Calculated properties

When Pa$_{2}$MoO$_{6}$ (space group I4/mmm) is calculated with r²SCAN with spin–orbit coupling, the hole-band spin splitting is 0.00 meV, the valence-band linear Rashba/Dresselhaus spin-splitting coefficient is 0.00 eV Å, the conduction-band spin splitting Δ$_{c}$ is 0.00 meV and the conduction-band spin-splitting coefficient α is 0.00 eV Å.
We ran r²SCAN with spin–orbit coupling on C$_{24}$H$_{30}$Cl$_{4}$N$_{4}$O$_{2}$ (space group P-1) and found that its hole-band spin splitting is 0.00 meV, its valence-band linear Rashba/Dresselhaus spin-splitting coefficient is 0.00 eV Å, its conduction-band spin splitting Δ$_{c}$ is 0.00 meV and its conduction-band spin-splitting coefficient α is 0.00 eV Å.
When LuGa(BO$_{3}$)$_{2}$ (space group R-3) is calculated with r²SCAN with spin–orbit coupling, the hole-band spin splitting is 0.00 meV, the valence-band linear Rashba/Dresselhaus spin-splitting coefficient is 0.00 eV Å, the conduction-band spin splitting Δ$_{c}$ is 0.00 meV and the conduction-band spin-splitting coefficient α is 0.00 eV Å.
When Au2Al2Se3S (space group C2) is calculated with r²SCAN with spin–orbit coupling, the hole-band spin splitting is 170 meV and the conduction-band spin splitting Δ$_{c}$ is 51 meV.